Calculated properties

With revTPSS, we obtain for CoAuSi2 (space group Pmn21, #31) a density of states within about 0.2 eV of the Fermi level of 0.373 states/eV per atom.
Calculations on rutile hafnium oxide with DFT (LDA) (remark: doubtful: it includes the strain energy of another functional's geometry) yield an energy relative to the P21/c structure of 75.78 meV/atom.